First-principles data

When a (11-20)-oriented surface of sodium lithium oxide NaLiO<sub>2</sub> (space group P6<sub>3</sub>/mmc) (6.6 Å film) is calculated with r²SCAN+D4, the specific surface energy is 0.90 J/m^2.
We ran hybrid DFT (HSE06) on a (11-20)-oriented surface of zirconium titanium vanadium nitride ZrTi<sub>2</sub>VN<sub>4</sub> (space group R-3m) (7.5 Å film) and found that its work function Φ is 2.73 eV.